First-principles data

4H-SiC (space group P63mc), Gd on Si's site, 4H polytype, quasi-cubic (k) Si site, charge -1 by r²SCAN + T-matrix (remark: not checked against measurements; the defect's scattering is probably a little low; a charged defect's resonance can depend on the cell's size) -> lowest resonant phonon-scattering frequency, sharp or broad, from the scattering phase shifts 3.1 THz